Crystal & Symmetry & Functional & Calculated density [g/cm³] & Energy relative to the most stable decomposition products [meV atom⁻¹] \\
\hline
MnSb2O6 & P321 & r2SCAN+U & 6.13 & -39 \\